Calculated properties

compound & space group & system & method & remark & result \\
\hline
Pb2ZrTiO6 & R3m, No. 160 & Ta interstitial & DD-RSH-CAM & this charge state isn't settled & r_min(Ta–O), charge state q = -1 2.11 Å \\
Dy2O3 & Ia-3 & interstitial Ta & HSE06 & - & r_min(Ta–O), charge state q = -1 2.31 Å \\
polar orthorhombic ZrO2 & - & Ta-for-Zr substitution & HSE06 & - & r_min(Ta–O), charge state q = +1 1.91 Å; Ta displacement from the ideal lattice site, charge state +1 0.02 Å; r_min(Ta–O), charge state q = 0 2.01 Å; Ta displacement from the ideal lattice site, charge state 0 0.04 Å; r_min(Ta–O), charge state q = -1 2.11 Å; Ta displacement from the ideal lattice site, charge state -1 0.07 Å \\
hexagonal La2O3 & P-3m1, No. 164 & Ta-for-La substitution & HSE06 & - & r_min(Ta–O), charge state q = -3 1.96 Å; Ta displacement from the ideal lattice site, charge state -3 0.46 Å; r_min(Ta–O), charge state q = -4 1.98 Å; Ta displacement from the ideal lattice site, charge state -4 0.47 Å \\
cubic SrTiO3 & Pm-3m, No. 221 & Ta-for-Ti substitution & HSE06 & - & r_min(Ta–O), charge state q = +1 1.96 Å; Ta displacement from the ideal lattice site, charge state +1 0.00 Å \\
anatase TiO2 & I41/amd & interstitial Ta & DD-RSH-CAM & this charge state isn't settled & r_min(Ta–O), charge state q = +5 1.84 Å; r_min(Ta–O), charge state q = +4 1.86 Å; r_min(Ta–O), charge state q = +1 1.91 Å \\